First-principles data

AgAuCl2 in C2/m by r2SCAN+rVV10 => Ag 4d PDOS per atom integrated over occupied states 9.9, mean energy of the filled silver 4d states measured from the valence band edge -2.46 eV, Au 5d PDOS per atom integrated over occupied states 9.6, mean energy of the filled gold 5d states measured from the valence band edge -2.75 eV, Cl 3p PDOS per atom integrated over occupied states 5.4, mean energy of the filled chlorine 3p states measured from the valence band edge -3.27 eV